ordered Ge2.5Si0.5N4 (Pm), -3.6% biaxial strain in the (001) plane
functional: HSE06 hybrid DFT
computed lowest direct bandgap: 4.222 eV